{"formula": "α-aluminum oxide", "sg": "R-3c", "case": "Cl_{O}–Y_{Al} pair, charge 0, spin 1/2, about C1 symmetry, nucleus: O with 3 Al at 1.83 to 1.97 Å and 1 Y at 2.35 Å, 2.35 Å from the atom with the most spin", "xc": "HSE06 hybrid DFT", "remark": "this charge is never the stable one", "isotropic ¹⁷O hyperfine coupling a [MHz]": -13.6, "axial ¹⁷O hyperfine coupling b (A∥ = a + 2b) [MHz]": -2.17, "quadrupole coupling eQVzz/h of ¹⁷O [MHz]": 2.94, "field-gradient asymmetry η": 0.68, "net spin on the atom (in its Voronoi cell) [electrons]": 0.038, "net s spin on the atom (in its PAW sphere) [electrons]": 0.001}
{"formula": "monoclinic HfO2", "sg": "P21/c", "case": "Lu on Hf's site next to W on Hf's site, charge 0, spin 1/2, about C1 symmetry, nucleus: O with 1 W at 1.93 Å and 2 Hf at 2.15 to 2.17 Å, 1.93 Å from the atom with the most spin", "xc": "PBEsol on HSE06 geometries", "isotropic ¹⁷O hyperfine coupling a [MHz]": 3.40, "axial ¹⁷O hyperfine coupling b (A∥ = a + 2b) [MHz]": -5.22, "net spin on the atom (in its Voronoi cell) [electrons]": 0.034}
{"formula": "alpha-quartz silica", "sg": "P3221", "case": "Hf_{Si}–S_{O} pair, charge +3, spin 1/2, about C1 symmetry, nucleus: O with 2 Si at 1.59 to 1.64 Å, 3.01 Å from the atom with the most spin", "xc": "HSE06 hybrid DFT", "isotropic ¹⁷O hyperfine coupling a [MHz]": -5.90, "axial ¹⁷O hyperfine coupling b (A∥ = a + 2b) [MHz]": -1.84, "quadrupole coupling eQVzz/h of ¹⁷O [MHz]": -5.94, "field-gradient asymmetry η": 0.21, "net spin on the atom (in its Voronoi cell) [electrons]": 0.011, "net s spin on the atom (in its PAW sphere) [electrons]": 0.001}
{"formula": "hafnon (hafnium silicate)", "case": "Al_{Si}–N_{O} pair, charge +3, spin 1/2, about C1 symmetry, nucleus: O with 1 Si at 1.63 Å and 2 Hf at 2.14 to 2.22 Å, 3.14 Å from the atom with the most spin", "xc": "HSE06 hybrid DFT", "isotropic ¹⁷O hyperfine coupling a [MHz]": -1.36, "axial ¹⁷O hyperfine coupling b (A∥ = a + 2b) [MHz]": -1.00, "quadrupole coupling eQVzz/h of ¹⁷O [MHz]": -2.43, "field-gradient asymmetry η": 0.77, "net spin on the atom (in its Voronoi cell) [electrons]": 0.005, "net p spin on the atom (in its PAW sphere) [electrons]": 0.004}
{"formula": "β-gallium(III) oxide", "case": "C_{O}–Li_{Ga} pair, charge +1, spin 1/2, on the Ga site with 6 O at a mean 2.00 Å and the O site with 4 Ga at a mean 2.01 Å, about Cs symmetry, nucleus: O with 1 C at 1.39 Å and 1 Ga at 1.90 Å, 1.39 Å from the atom with the most spin, mean of 2 alike", "xc": "PBEsol on HSE06 geometries", "remark": "this charge is never the stable one", "isotropic ¹⁷O hyperfine coupling a [MHz]": -16.9, "axial ¹⁷O hyperfine coupling b (A∥ = a + 2b) [MHz]": -15.6, "quadrupole coupling eQVzz/h of ¹⁷O [MHz]": -8.13, "net spin on the atom (in its Voronoi cell) [electrons]": 0.097}
{"formula": "HZO", "sg": "Pc", "case": "Y_{Hf}–Vac_{O} pair, polar orthorhombic phase, Hf and Zr in alternate (001) planes, charge 0, spin 1/2, on the O site with 2 Hf and 1 Zr at a mean 2.11 Å, about C1 symmetry, nucleus: O with 2 Hf at 2.08 to 2.34 Å and 2 Zr at 2.17 to 2.22 Å, 2.22 Å from the atom with the most spin", "xc": "r2SCAN on HSE06 geometries", "remark": "in a test radical the isotropic part was over 25% off the all-electron value", "isotropic ¹⁷O hyperfine coupling a [MHz]": -15.7, "axial ¹⁷O hyperfine coupling b (A∥ = a + 2b) [MHz]": -4.76}
{"formula": "ZrSiO4", "sg": "I41/amd", "case": "vacancy of O, charge +1, spin 1/2, about Cs symmetry, nucleus: O with 1 Si at 1.61 Å and 2 Zr at 2.23 to 2.24 Å, 1.61 Å from the atom with the most spin", "xc": "r2SCAN on HSE06 geometries", "remark": "this charge is never the stable one; in a test radical the isotropic part was over 25% off the all-electron value", "isotropic ¹⁷O hyperfine coupling a [MHz]": -52.7, "axial ¹⁷O hyperfine coupling b (A∥ = a + 2b) [MHz]": -13.8}
{"formula": "monoclinic ZrO2", "sg": "P21/c", "case": "La on Zr's site next to a vacancy of O, charge -2, spin 1/2, on the O site with 3 Zr at a mean 2.09 Å, about C1 symmetry, nucleus: O with 4 Zr at 2.11 to 2.46 Å, 2.46 Å from the atom with the most spin", "xc": "HSE06 hybrid DFT", "isotropic ¹⁷O hyperfine coupling a [MHz]": -6.12, "axial ¹⁷O hyperfine coupling b (A∥ = a + 2b) [MHz]": -0.97, "quadrupole coupling eQVzz/h of ¹⁷O [MHz]": -0.80, "field-gradient asymmetry η": 0.33, "net spin on the atom (in its Voronoi cell) [electrons]": 0.011, "net s spin on the atom (in its PAW sphere) [electrons]": 0.001}
{"formula": "rutile germania", "case": "Mo_{Ge}, charge +1, spin 1/2, about D2h symmetry, nucleus: O with 3 Ge at 1.87 to 1.91 Å, 4.42 Å from the atom with the most spin, mean of 8 alike", "xc": "HSE06 hybrid DFT", "isotropic ¹⁷O hyperfine coupling a [MHz]": -0.81, "axial ¹⁷O hyperfine coupling b (A∥ = a + 2b) [MHz]": -0.38, "quadrupole coupling eQVzz/h of ¹⁷O [MHz]": 8.02, "field-gradient asymmetry η": 0.07, "net spin on the atom (in its Voronoi cell) [electrons]": 0.001, "net p spin on the atom (in its PAW sphere) [electrons]": 0.001}
{"formula": "cubic yttria", "sg": "Ia-3", "case": "F_{O}–F_{O} pair, charge -1, spin 1/2, about C1 symmetry, nucleus: O with 4 Y at 2.22 to 2.28 Å, 3.97 Å from the atom with the most spin", "xc": "HSE06 hybrid DFT", "isotropic ¹⁷O hyperfine coupling a [MHz]": -14.3, "axial ¹⁷O hyperfine coupling b (A∥ = a + 2b) [MHz]": -3.46, "net spin on the atom (in its Voronoi cell) [electrons]": 0.065, "net s spin on the atom (in its PAW sphere) [electrons]": 0.002, "net p spin on the atom (in its PAW sphere) [electrons]": 0.013}
{"formula": "InGaZnO4", "sg": "P2/m", "case": "W on In's site next to a vacancy of In, Ga and Zn ordered in rows, charge -1, spin 1/2, on the In site with 6 O at a mean 2.19 Å and the In site with 6 O at a mean 2.19 Å, about C1 symmetry, nucleus: O with 1 W at 1.92 Å, 1 Ga at 1.96 Å and 1 In at 2.23 Å, 1.92 Å from the atom with the most spin", "xc": "DD-PBE0 on HSE06 geometries", "remark": "sensitive to the k-mesh", "isotropic ¹⁷O hyperfine coupling a [MHz]": 2.08, "axial ¹⁷O hyperfine coupling b (A∥ = a + 2b) [MHz]": -6.80, "quadrupole coupling eQVzz/h of ¹⁷O [MHz]": 2.87, "net spin on the atom (in its Voronoi cell) [electrons]": 0.051}